First-principles data

1. Ba₂HgO₂Br₂ in C2/m: mBEEF computed smallest direct gap 4.442 eV
2. CaAs₂ in Pnma: LDA (remark: doubtful: it includes the strain energy of another functional's geometry) formation energy -0.8 eV/atom
3. IrNi2Sb6 in P-31m, (10-11) surface, 11.3 Å film: r2SCAN surface energy 0.9 J/m2
4. Ti4C2AsSe in P-6m2, neutral Ti vacancy (site 1 of 2), 32-atom cell, from the pure elements: PET-OMAD-S (machine-learned potential) formation energy 4.4 eV
5. Ba₂RhPdGa in P4/nmm, (100) surface plane, d_slab = 8.9 Å: PBEsol work function 2.7 eV
6. Zr₄CuAu₃AlGa₃ in R3m: r2SCAN+SOC volume 20 Å³/atom
7. WO3 in P63/mcm, neutral O vacancy (next to 1 W), 24-atom cell: r2SCAN+rVV10 (remark: doubtful) net spin moment of the cell 0.420 μB, largest spin moment on one atom 0.054 μB
8. NaRaAgAs₂ in F222: PET-MAD-S 1.6 (machine-learned potential) shear modulus (Hill average) 23.54 GPa, Young's modulus (Hill average) 59.70 GPa, Poisson's ratio (Hill average) 0.268, longitudinal speed of sound in a polycrystal 3.369 km/s, transverse speed of sound in a polycrystal 1.897 km/s, elastic Debye temperature 212.8 K
9. Ni₄AuS₈ in F-43m, neutral Au on the Ni site (AuNi), 26-atom cell, chemical potentials of the pure elements: MS1 (remark: doubtful: it includes the strain energy of another functional's geometry) formation energy 2.0 eV
10. TiPd₅Si in P4/mmm, neutral Ti on the Pd site (TiPd) (12-fold site), 28-atom cell, chemical potentials of the pure elements: HSE06 (remark: doubtful: it includes the strain energy of another functional's geometry) formation energy 1.5 eV
11. Mg₄Au₂Sn in R-3m: r2SCAN lattice constant a 4.634 Å, lattice constant c 23.57 Å, density 6.932 g/cm³, mean distance to the nearest neighbour 2.756 Å, shortest distance between two atoms 2.684 Å
12. Pt2AgSn4 in R-3m, Al substituting for Sn (4-fold site), 1 in 16: rev-vdW-DF2 (remark: doubtful: it includes the strain energy of another functional's geometry) substitution energy -0.8 eV
13. CrCoNiPt in Pmmm: HISS magnetic moment 1.8 μB/atom
14. CuAsTe₃ in Cmc2₁: MACE-MPA-0 (machine-learned potential) (remark: doubtful: the cell is unstable against strain in DFT) bulk modulus 45 GPa
15. alpha-Sn in Fd-3m, Re substituting for Sn, 1 in 32: AM05 (remark: doubtful: it includes the strain energy of another functional's geometry) substitution energy 4.0 eV
16. La₂AgBi in P4/mmm, neutral La self-interstitial (Laᵢ), 32-atom supercell: HSE06 density of states within about 0.4 eV of the Fermi level 0.721 states/eV per atom
17. MnFe4PtNi2 in Cm, (010) surface, 6.8 Å film: PET-OMat-S (machine-learned potential) surface energy 2.1 J/m2
18. W₄MoS₆Te₄ in Cm, sheet, 1L: HSE06+D3(BJ) (remark: doubtful) ionization potential 5.2 eV
19. Sc₃ZnAl₂ in P4/mmm, Ga replacing Zn (GaZn), 1 out of 4: OFR2 density of states within about 0.4 eV of the Fermi level 0.538 states/eV per atom
20. Ca₃Mg₂Ag in C2/m, neutral interstitial H (Hᵢ), 36-atom cell, chemical potentials of the pure elements: HSE06 (remark: doubtful: it includes the strain energy of another functional's geometry) formation energy -0.4 eV
21. LiCuAg₃Zn₄ in Imm2: r2SCAN+SOC density of states within about 0.4 eV of the Fermi level 0.256 states/eV per atom, energy of mixing from LiAg4Zn4 and LiCu4Zn4 in the I4/mmm structure 19.38 meV/atom
22. Ti₂PtAl₃ in P6₃/mmc: r2SCAN density of states within about 0.4 eV of the Fermi level 0.528 states/eV per atom, spin polarisation near the Fermi level -16.62 %, largest spin moment on one atom 1.049 μB
23. In6Ga in C2/m, Mg substituting for In (next to 2 Ga and 10 In), 1 in 24: PET-MAD-S 1.6 (machine-learned potential) (remark: doubtful: it relaxed to a cell whose proportions differ from the given one's by over 8%) substitution energy -0.2 eV
24. BaLaNiRuO₆ in I-4, (100) surface plane, d_slab = 5.5 Å: r2SCAN (remark: doubtful: the run may have ended in a false, metastable or unconverged electronic or spin state) ionization potential 4.7 eV